Computed values

Compound  System  Theory  Remark  Result
Nb in place of one Pd atom 2.3 Å below the Pd(111) surface  -  rev-vdW-DF2  this method missed its lab check on pure metals  substitution energy (Nb taken from solid Nb, Pd returned to solid Pd) -3.16 eV; segregation energy (from the like site 4.5 Å deep, negative if this site is favored) -0.28 eV
amorphous In-Ga-Zn oxide (In:Ga:Zn = 1:3:6)  O atom (neighbours Ga at 1.85 Å (which has 5 O), Zn at 1.93 Å (4 O), Ga at 1.96 Å (5 O)), defect-free, quenched sample 5, 1 eV broadening, energy scale calibrated to ZnO's measured peak  r²SCAN with half a core hole  such values missed their lab check; a learned potential made the glass  onset of the O K-edge absorption (where the cross-section reaches 0.25 Mb) 531.94 eV; centroid of the O K-edge absorption (over 528 to 548 eV) 539.39 eV; peak energy of the O K-edge absorption (1st of 3 peaks) 534.9 eV; peak energy of the O K-edge absorption (2nd of 3 peaks) 541.9 eV; peak energy of the O K-edge absorption (3rd of 3 peaks) 546.8 eV
pristine β-Si₃N₄(101̄0)  etch step CCl4(g) → CCl3 (near the surface, with no covalent bond to it) + Cl (on 1 Si), with the surface's N-Si and N-Si parted (CCl4 breaking its C-Cl bond), A_cell = 1.32 nm²  RPBE//r²SCAN+rVV10  not checked against measurements; a lower product lies off this path  reaction energy (from the separated reactants to the product) -1.68 eV
gaseous WO(NMe2)2  name: bis(dimethylamido)oxotungsten  binary-encounter-Bethe (BEB) theory on G0W0 levels//ωB97X-D3(BJ)  not checked against measurements  total electron-impact ionization cross section at 8 eV 0.658 Å²; total electron-impact ionization cross section at 10 eV 1.55 Å²; total electron-impact ionization cross section at 12 eV 2.79 Å²; total electron-impact ionization cross section at 15 eV 5.26 Å²; total electron-impact ionization cross section at 20 eV 10.4 Å²; total electron-impact ionization cross section at 30 eV 17.7 Å²